Computed values

## tetragonal Sr2Sc2Bi2S in I4/mmm, #139
r²SCAN+rVV10 results
log moment slope with log volume: 1.89
hydrostatic bulk modulus: 49.0 GPa

## MoSbO5 in P21/c
r²SCAN+U results
log moment slope with log volume: 0.17
hydrostatic bulk modulus: 96.6 GPa

## tetragonal VMnGa in I4mm, #107
r²SCAN results
log moment slope with log volume: 1.17
hydrostatic bulk modulus: 103 GPa

## tetragonal YbMnSb2 in P4/nmm, #129
r²SCAN results
log moment slope with log volume: 0.26
hydrostatic bulk modulus: 44.2 GPa